{"compound": "w-aluminium nitride", "system": "scandium replacing aluminum neighboring carbon replacing nitrogen (ScAl–CN), charge 0, spin 1/2, about C3v symmetry, nucleus: Sc with 3 N at 2.04 to 2.05 Å and 1 C at 2.12 Å, part of the defect, 2.12 Å from the atom with the most spin", "method": "hybrid DFT (HSE06)", "remark": "transition-metal guests' couplings missed their lab check", "⁴⁵Sc HFC principal component Aii (smallest by absolute value) [MHz]": 266, "principal ⁴⁵Sc hyperfine coupling constant (second largest in magnitude) [MHz]": 266, "largest-magnitude principal ⁴⁵Sc HFCC [MHz]": 363, "core-polarisation contribution to A_iso(⁴⁵Sc) [MHz]": -15.6}